First-principles data

Task: estimate the DFT (LDA) result for tetragonal Al₄As₃PO₁₆ [I4̄] (remark: doubtful: it includes the strain energy of another functional's geometry).
Answer: energy of mixing from AlAsO4 and AlPO4 in the I-4 structure 1.312 meV/atom